Calculated properties

When tetragonal Mg8CrPd40Sb7 (magnesium chromium palladium antimonide) (space group I4/mmm) is calculated with r2SCAN meta-GGA, the net moment is 0.00 μB per atom. When rhombohedral AlGaAsP (space group R3m) is calculated with r²SCAN+rVV10, the density is 3.92 g/cm³, the energy above competing phases is 15 meV/atom and the cohesive energy is 3.92 eV/atom.